{"compound": "Y4Ge2N", "space_group": "I4/mmm, No. 139", "system": "(001) surface plane, thickness t = 22.6 Å", "method": "PBEsol", "density of states within about 0.2 eV of the Fermi energy [states/eV per atom]": 0.718}
{"compound": "Ru2NiAl2", "space_group": "I4mm, No. 107", "method": "PBEsol", "density of states within about 0.2 eV of the Fermi energy [states/eV per atom]": 1.093, "G_H [GPa]": 99.23, "modulus of elasticity (Hill average) [GPa]": 258.4, "second-order elastic constant C11 [GPa]": 300.1, "second-order elastic constant C12 [GPa]": 170.9, "second-order elastic constant C13 [GPa]": 178.8}
{"compound": "ZnInNO", "space_group": "Pmc2_1, No. 26", "system": "(010) surface plane, thickness t = 11.6 Å", "method": "HISS+SOC", "valence band maximum below the vacuum level [eV]": 6.45}
{"compound": "BaHfS3", "space_group": "Cmmm, No. 65", "system": "I dopant on a S site (I(S)) (6-fold site), site fraction 1/18", "method": "r2SCAN", "a-axis lattice constant [Å]": 7.070, "unit-cell parameter b [Å]": 14.83, "c [Å]": 4.951, "average distance from the impurity site to the 2 nearest atoms [Å]": 3.057, "relative change in volume per atom [%]": 3.261}
{"compound": "SnTe2", "space_group": "P-3m1", "system": "neutral Te-on-Sn antisite, 27-atom cell, Te-rich", "method": "LDA", "remark": "doubtful: the cell, or its vacuum, may be too small for this result", "defect formation energy [eV]": 0.06}
{"compound": "Fe15Ni", "space_group": "Pm-3m, No. 221", "method": "OFR2", "density of states within about 0.4 eV of the Fermi energy [states/eV per atom]": 0.888, "spin polarization near the Fermi level [%]": -6.61, "maximum atom-resolved spin moment [μ_B]": 2.551}
{"compound": "PtZn4Co4", "space_group": "Cm", "method": "LDA", "net spin moment [μ_B/atom]": 0.54}
{"compound": "Sc6Sn2N", "space_group": "Fm-3m, No. 225", "method": "r2SCAN+D3(BJ)-ATM", "density of states within about 0.2 eV of the Fermi energy [states/eV per atom]": 1.040}
{"compound": "Co4Cu", "system": "(110) film, about 12 Å thick ({210} on the underlying cubic axes), with Ru for the outermost Co", "method": "PBEsol", "net spin moment [μ_B/atom]": 1.28}
{"compound": "Hf2CuZn6", "space_group": "P-3m1", "system": "neutral Zn-on-Hf antisite, 27-atom cell", "method": "r2SCAN", "density of states within about 0.4 eV of the Fermi energy [states/eV per atom]": 0.496}
{"compound": "NiCu4Al5", "space_group": "P4/mmm, No. 123", "system": "(101) surface plane, thickness t = 5.8 Å", "method": "r2SCAN+rVV10", "remark": "doubtful", "density of states within about 0.2 eV of the Fermi energy [states/eV per atom]": 0.414}
{"compound": "Hf4Zr4Ir4CoNi3", "space_group": "P-43m, No. 215", "method": "HSE06", "density of states within about 0.4 eV of the Fermi energy [states/eV per atom]": 0.574, "spin polarization near the Fermi level [%]": 1.56, "maximum atom-resolved spin moment [μ_B]": 1.912, "formation energy referenced to the F-43m phases of HfZrIrCo and HfZrIrNi [meV per atom]": 3.195}
{"compound": "OII-HfO2", "system": "W dopant on a Hf site (W(Hf)), site fraction 1/8", "method": "PBEsol", "substitutional energy [eV]": 6.54}
{"compound": "ordered LiIn0.5Al0.5Se2", "space_group": "I-42m, No. 121", "system": "neutral In vacancy (V(In)), 40-atom supercell", "method": "PBEsol", "total magnetization of the cell [μ_B]": 1, "maximum atom-resolved spin moment [μ_B]": 0.251}
{"compound": "Ta4AlC3 MAX phase", "system": "O dopant on a C site (O(C)) (site 2 of 2), 16.7% O doping", "method": "SOGGA11", "remark": "doubtful: the cells may differ in a second way, such as a distortion that only some of them made, so their differences needn't come from the stated change", "density of states within about 0.4 eV of the Fermi energy [states/eV per atom]": 0.373}
{"compound": "ThCr2Si2-type SrCo2Si2", "space_group": "I4/mmm, No. 139", "system": "neutral Co vacancy (V(Co)), 25-atom supercell", "method": "PBEsol", "density of states within about 0.4 eV of the Fermi energy [states/eV per atom]": 0.529}
{"compound": "IrIn2O6", "space_group": "P4_2/mnm, No. 136", "system": "(001) surface plane, thickness t = 19.7 Å", "method": "LDA", "calculated bandgap [eV]": 0.00}
{"compound": "AsSe2", "space_group": "C2/m, No. 12", "system": "sheet, 3-layer", "method": "HSE06+D3", "calculated smallest direct gap [eV]": 1.827}
{"compound": "Ag3AsSe4", "space_group": "Pmn2_1, No. 31", "method": "PBEsol", "cell volume per atom [A^3/atom]": 24.2}
{"compound": "Pt2Pd2Sn", "space_group": "C2/m, No. 12", "system": "(110) surface plane, thickness t = 10.2 Å", "method": "HSE06", "workfunction [eV]": 4.74}
{"compound": "Hf4MnRh3", "space_group": "P4/mmm", "system": "Pt substituting for Rh (next to 8 Hf and 6 Rh), 1 in 12", "method": "rev-vdW-DF2", "density of states within about 0.4 eV of the Fermi energy [states/eV per atom]": 0.716}
{"compound": "Ba4BO7", "space_group": "P1, No. 1", "system": "pair in the far arrangement", "method": "mBEEF", "total magnetization of the cell [μ_B]": 2, "maximum atom-resolved spin moment [μ_B]": 0.126}
{"compound": "rhombohedral As2Te3", "system": "Ca dopant on a Te site (Ca(Te)) (6-fold site), site fraction 1/21", "method": "SevenNet-l3i5+D3(BJ) (machine-learned potential)", "substitutional energy [eV]": -1.19}
{"compound": "Ru3PtNi2", "space_group": "Pmma, No. 51", "method": "HSE06", "calculated bandgap [eV]": 0.00}
{"compound": "zinc-blende ZnS", "space_group": "F-43m", "system": "Cr substituting for Zn, 1 in 16", "method": "LDA", "remark": "doubtful: it includes the strain energy of another functional's geometry", "substitutional energy [eV]": 1.93}
{"compound": "LaCoB2", "space_group": "Cc, No. 9", "method": "MACE-MPA-0 (machine-learned potential)", "bulk modulus K [GPa]": 130}
{"compound": "CaMg2Au2", "space_group": "P4/mmm, No. 123", "system": "neutral Ca vacancy (V(Ca)), 30-atom supercell", "method": "optPBE-vdW", "density of states within about 0.4 eV of the Fermi energy [states/eV per atom]": 0.442}
{"compound": "NiCu2Al", "space_group": "I-4m2, No. 119", "system": "neutral Al-on-Ni antisite defect (Al(Ni)), 32-atom supercell", "method": "rMS-RPBEl", "density of states within about 0.4 eV of the Fermi energy [states/eV per atom]": 0.395}
{"compound": "MnS6F2", "space_group": "C2/m", "system": "sheet, 2 layers", "method": "SOGGA", "remark": "not the ground state", "electron affinity [eV]": 4.00}
{"compound": "Ag6Cu", "space_group": "I4/mmm", "method": "SOGGA11", "density of states within about 0.4 eV of the Fermi energy [states/eV per atom]": 0.275}
{"compound": "CsGeO6I", "space_group": "P312, No. 149", "system": "neutral interstitial F atom (F(i)), 27-atom supercell", "method": "LDA", "calculated maximum bandgap in the neighbourhood of the Fermi energy [eV]": 2.454, "calculated gap between the highest occupied and lowest unoccupied levels [eV]": 0.000}
{"compound": "ordered In0.5Ga0.25Al0.25N", "space_group": "P-42m, No. 111", "system": "neutral Al-on-In antisite defect (Al(In)), 32-atom cell, chemical potentials of the pure elements", "method": "HSE06", "defect formation energy [eV]": -2.99}